Simulation summary

Compound, Symmetry, Case, Method, Ionization energy [eV]
ordered Mg0.5Cd0.5S0.5Se0.5(100), #31, 8.3 Å film, HSEsol, 6.7
Ga2BP3(010), #8, 5.4 Å film, HISS, 5.9
fluorite-type HgF2(110), -, 3.9 Å film, vdW-DF, 7.8
Ga4NPAs2(100), #121, 13.3 Å film, HSE06, 4.9
KNaZnSe2, C2/c, "(001) surface, 5.4 Å film", r2SCAN+D3(BJ), 4.8
GeO, -, isolated sheet, PBEsol, 5.7
SrCuO4(001), #2, 6.1 Å film, HSE06, 5.2
LiScPdSn(110), #216, 4.6 Å film, HSE06, 3.0